compound, symmetry, case, method, result
C2N3Nb4V, P3m1, "substitutional iron impurity at the vanadium site (Fe_V), substitution level 1/4", r2SCAN+rVV10, electronic density of states near the Fermi level (within about 0.4 eV) 0.370 states/eV per atom
BrCl3CoCu, P1, -, DFT-r2SCAN, electronic density of states near the Fermi level (within about 0.4 eV) 0.544 states/eV per atom; spin polarization near EF -74.72 %; maximum site-projected spin moment 2.648 μB
gamma-TiAl, P4/mmm, "Rh substituting for Ti, 25% Rh", DFT-HSE06, electronic density of states near the Fermi level (within about 0.4 eV) 0.507 states/eV per atom
Ba5Ge2Bi, Fmmm, "Al substituting for Ge, 1 in 8", DFT-r2SCAN, electronic density of states near the Fermi level (within about 0.4 eV) 0.510 states/eV per atom